monoclinic Al10InGaN12 (#12) | LDA (remark: doubtful) | mean electron effective mass: 0.40 electron masses
monoclinic Ga2PAs (#6), Ge_As defect (site 1 of 3), 1 in 6 | LDA (remark: doubtful: it includes the strain energy of another functional's geometry) | substitution energy: 1.2 eV
SiGe7 (R3) | Tersoff (force field) | energy of mixing from Si and Ge in the Ia-3 structure: 3.702 meV/atom
C16 Al2Cu, (1 0 0) facet, 9.1 Å film | PBEsol | work function: 4.2 eV